DFT results

alpha-cristobalite SiO$_{2}$ (101) surface, single silanol coverage 4.9 /nm², reaction O-Mn(C5H5)* + H2O + H2O → O-Mn(OH)* + CpH + H2O (co-reactant's ligand exchange; following O-H* + MnCp2 → O-Mn(C5H5)* + CpH; the grafted Mn is bonded to one O and one OH of the surface), 1.63 nm² cell by transition-state theory on rev-vdW-DF2//r2SCAN+rVV10 (remark: r2SCAN+rVV10 missed its lab check on barriers; a higher saddle may lie on the way; a second program differs on some of this step's energies; the products lie above the transition state; the reference surface isn't in its lowest form; the reference surface relaxed to a lower form) → log10(k/s⁻¹) from the adsorbed state at 100 °C -0.5, log10(k/s⁻¹) from the adsorbed state at 200 °C 2.3, log10(k/s⁻¹) from the adsorbed state at 300 °C 4.0, log10(k/s⁻¹) from the adsorbed state at 400 °C 5.3
H-covered Si$_{0.5}$Ge$_{0.5}$(100) surface (2×1, 1 H on each dimer atom), etch step (*Si)GeF3 + HF(g) + H2O(g) → *SiH + GeF4(g) + H2O(g) (HF breaking the last Ge-Si back bond, with H2O as the proton's relay; once the site has reacted with 2 HF), at the Ge that starts bonded to F at 1.73, F at 1.75, F at 1.75 and Si at 2.39 Å, whose 2.39 Å bond breaks, 1.22 nm² cell by transition-state theory on rev-vdW-DF2//r2SCAN+rVV10 (remark: r2SCAN+rVV10 missed its lab check on barriers; a lower path may exist; one random arrangement of the alloy) → log10(k/s⁻¹) for barrier crossing from the adsorbed state at 25 °C -25.9, log10(k/s⁻¹) for barrier crossing from the adsorbed state at 250 °C -10.2, log10(k/s⁻¹) for barrier crossing from the adsorbed state at 600 °C -1.9
AlN(10-10), with one OH on each top Al and one H on each top N, reaction O-H* + WF6 → O-WF5* + HF (first ligand exchange), 0.93 nm² cell by transition-state theory on HSE06-D3(BJ)//r2SCAN+rVV10 (remark: r2SCAN+rVV10 missed its lab check on barriers; other bonds change too; the products lie above the transition state) → log10(k/s⁻¹) from the adsorbed state at 100 °C 9.8, log10(k/s⁻¹) from the adsorbed state at 200 °C 10.5, log10(k/s⁻¹) from the adsorbed state at 300 °C 11.0, log10(k/s⁻¹) from the adsorbed state at 400 °C 11.4
a-Si$_{3}$N$_{4}$ with coverages of 4.3 nm⁻² for F and 4.3 nm⁻² for NH, etch step (*N)2(*NH)SiF + HF(g) + NH3(g) → (*N)(*NH)SiF2 + *NH + NH3(g) (HF breaking the Si-N back bond (to *N), with NH3 as the proton's relay), at the Si that starts bonded to F at 1.59, N at 1.69, N at 1.80 and N at 1.84 Å, whose 1.84 Å bond breaks, 1.16 nm² cell by transition-state theory on rev-vdW-DF2//r2SCAN+rVV10 (remark: r2SCAN+rVV10 missed its lab check on barriers; its edge-sharing tetrahedra may be unusually reactive; one patch of a glass that a learned potential made; one site of one small amorphous model; the surface is metastable, as it has a lower form; this method's largest rise lies between other states) → log10(k/s⁻¹) for barrier crossing from the adsorbed state at 25 °C 6.1, log10(k/s⁻¹) for barrier crossing from the adsorbed state at 250 °C 8.8, log10(k/s⁻¹) for barrier crossing from the adsorbed state at 600 °C 10.3